{"formula": "dissociation of adsorbed cyclo[CH2CH2CH2CH2CH] into cyclo[CH2CH2CH2CHCH]* and H* on Ru(10-15)", "xc": "harmonic transition-state theory on optB88-vdW//rev-vdW-DF2", "remark": "the same calculation in rev-vdW-DF2 missed its lab check on barriers", "log₁₀ of the forward rate constant kf (s⁻¹) at 200 °C": 12.7, "log₁₀ of the forward rate constant kf (s⁻¹) at 300 °C": 12.8, "log₁₀ of the forward rate constant kf (s⁻¹) at 400 °C": 12.8, "log10 kb (s⁻¹ per site, unit coverages) at 300 °C": 7.4}
{"formula": "reaction of adsorbed MoOF4 with adsorbed SiH3 to form adsorbed MoOF3 and SiH3F on Mo(110)", "xc": "harmonic transition-state theory on optB88-vdW//rev-vdW-DF2", "remark": "the same calculation in rev-vdW-DF2 missed its lab check on barriers", "log10 of the forward rate constant in s⁻¹ at 200 °C, per site at unit coverages": 7.9, "log10 of the forward rate constant in s⁻¹ at 300 °C, per site at unit coverages": 8.7, "log10 of the forward rate constant in s⁻¹ at 400 °C, per site at unit coverages": 9.3, "log10 kb (s⁻¹ per site, unit coverages) at 300 °C": 2.3}